DFT results

1. sapphire (Al2O3), Mg(Al)-Mg(Al) pair, charge -1, spin 1/2, about C1 symmetry, nucleus: O with 4 Al at 1.87 to 2.02 Å, 2.51 Å from the atom with the most spin: HSE06 Fermi contact hyperfine coupling a_iso of ¹⁷O -16.0 MHz, electron–nuclear dipolar coupling constant T for ¹⁷O (A∥ = A_iso + 2T) -20.7 MHz, spin-up minus spin-down electron count in the atom's Voronoi cell 0.117 electrons, s-orbital spin population in the atom's PAW sphere 0.003 electrons, p-projected spin magnetization within the atom's PAW sphere 0.105 electrons
2. m-HfO2, Mg(Hf)-Ta(Hf) pair, charge -2, spin 1/2, about C1 symmetry, nucleus: O with 1 Ta at 2.02 Å and 2 Hf at 2.06 to 2.11 Å, 2.02 Å from the atom with the most spin: DD-PBE0 on HSE06 geometries Fermi contact hyperfine coupling a_iso of ¹⁷O 3.25 MHz, electron–nuclear dipolar coupling constant T for ¹⁷O (A∥ = A_iso + 2T) -3.21 MHz, eQV_zz/h at the ¹⁷O nucleus -1.57 MHz, spin-up minus spin-down electron count in the atom's Voronoi cell 0.036 electrons